Computed values

r2SCAN, with independent particles gives FeIr6Ga5 [No. 71] an Im(ñ) of the film at 193 nm of 1.63, a film RI at 193 nm of 2.46 and a thickness giving an optical density (OD) of 3 at a wavelength of 193 nm of 63 nm.
DD-r2SCANH gives lithium metavanadate [No. 14] a minimum direct energy gap less the fundamental gap with the dielectric-dependent hybrid DD-r²SCANH of 0.01 eV.
r2SCAN meta-GGA predicts that wurtzite BeSe [P63mc] has an average volume per atom of 17 Å³/atom.
Boltzmann transport with scattering in proportion to the density of states (r2SCAN's bands fitted to HSE06's, with spin-orbit coupling) gives Ga4GeSb2Se [No. 121] (temperature: 600, bands: hse06, doping: 19) a S (n_e = 10¹⁹ cm⁻³, T = 600 K, τ⁻¹ ∝ DOS) of -61 uV/K and a Seebeck coefficient at 600 K and a hole concentration of 10¹⁹ cm⁻³ (scattering rate proportional to the DOS) of 220 uV/K.